| Formula | System | Method | Remark | log10(reaction probability per collision from the gas) at 300 °C, site blocking by the layer ignored |
|---|---|---|---|---|
| reaction N2H4* → 2 NH2* on Rh(111) precovered with 1.3 hfac per nm² | 1.57 nm² cell, hfac: hexafluoroacetylacetonate | harmonic transition-state theory on rev-vdW-DF2 | this method missed its lab check on clean surfaces' barriers; any barrier to entering the layer is left out | 0.0 |
| dissociation of adsorbed HCHO to adsorbed HCO and H on Ir(111) with 3.1 preadsorbed acetylacetonate ligands per nm² | 1.61 nm² cell, acac: acetylacetonate | harmonic transition-state theory on RPBE//rev-vdW-DF2 | the layer has a lower arrangement that the search missed; the layer rearranges into a higher form than its reference, and a lower one may exist; the search may have missed a lower arrangement of the layer; any barrier to entering the layer is left out; the saddle is mainly another motion than the bond's breaking | -8.2 |
| dissociation of adsorbed N$_{2}$H$_{4}$ to adsorbed NH$_{2}$NH and H on Mo(110) with 2.3 preadsorbed acetylacetonate ligands per nm² | 1.75 nm² cell, acac: acetylacetonate | harmonic transition-state theory on r²SCAN+rVV10//rev-vdW-DF2 | the same calculation in rev-vdW-DF2 missed its lab check on clean surfaces' barriers; the layer has a lower arrangement that the search missed; any barrier to entering the layer is left out | 0.0 |
| reaction Ru(cymene)(tmm)* → Ru(CH2C(CH)CH2)(cymene)* + H* on Ru(0001) precovered with 1.9 tmm per nm² | 1.59 nm² cell, cymene: p-cymene, tmm: trimethylenemethane | harmonic transition-state theory on optB88-vdW//rev-vdW-DF2 | the same calculation in rev-vdW-DF2 missed its lab check on clean surfaces' barriers; the barrier may be too low, as DFT didn't follow the whole path; any barrier to entering the layer is left out; may be too fast, as any rise to the separated fragments isn't counted | -0.1 |